DFT results

| crystal | system | functional | remark | Gibbs free energy increase at 25 °C between the two points that define the ωB97M-V barrier [kJ/mol] |
|---|---|---|---|---|
| Si–Ge bond scission in aqueous SiH2(GeH3)-GeH3, a molecular model of SiGe, by H2O with the aid of HF | with 3 extra water molecules treated explicitly, 1 mol L⁻¹ etchant, direct pathway involving no adduct | B3LYP-D4/C-PCM | this method missed its lab check; ωB97M-V's barriers for Ge and SiGe are far above those from measured etch rates | 139.5 |
| oxidation of the Si–H bond in the SiGe cluster model Si(GeH3)(SiH3)(OH)–H by H2O2 in aqueous solution | extra explicit H2O: 3, etchant: 1 mol/L, reaction type: multistep oxidation | B3LYP-D4/C-PCM | this method missed its lab check | 112.9 |
| the aqueous cleavage of the Ge-Si bond of Ge(SiH3)2(OH)-SiH3 (a cluster model of SiGe) by water | 3 further explicit waters, in pure water, direct path with no adduct | B3LYP-D4/C-PCM | this method missed its lab check; ωB97M-V's barriers for Ge and SiGe are far above those from measured etch rates | 170.9 |
| aqueous cleavage of the Si-C bond of SiF-CH2 at a corner of the cage Si4(CH2)6, whose other corners bear H (a cluster model of SiC) by F⁻ | 3 added explicit waters, c(etchant) = 1 mol/L, along the associative path | B3LYP-D4/C-PCM | this method missed its lab check | 185.9 |
| OH⁻-induced rupture of the Si–C bond of Si(OH)3-CH2SiH3 (a molecular model of SiC or SiCO) in aqueous media | 2 added explicit waters, c(etchant) = 1 mol/L, along the associative path | B3LYP-D4/C-PCM | this method missed its lab check | 124.4 |
| reaction of the F⁻ anion with SiH3–SnH3 (model compound for SiGeSn) that cleaves the Si–Sn linkage in water | 3 added explicit waters, c(etchant) = 1 mol/L, along the associative path | B3LYP-D4/C-PCM | this method missed its lab check | 76.3 |
| wet-etch step in which aqueous HF2⁻ breaks the Si-N bond of the SiCN cluster model Si(OH)3-NHCH3 | 3 added explicit waters, c(etchant) = 1 mol/L, along the associative path | B3LYP-D4/C-PCM | this method missed its lab check; ωB97M-V's Si-N barriers are far below those from measured etch rates | 38.4 |
| the aqueous cleavage of the Si-O bond of Si(OH)3-OZr(OH)3 (a cluster model of a silicate of Zr) by H3PO4 | 3 further explicit waters, etchant at 1 mol/L, associative path | B3LYP-D4/C-PCM | this method missed its lab check; the metal has fewer neighbors than in many solids, so may react far more easily than its film; the metal may hold too few waters; forms with a further bridge, which can be much lower, were left out | 76.6 |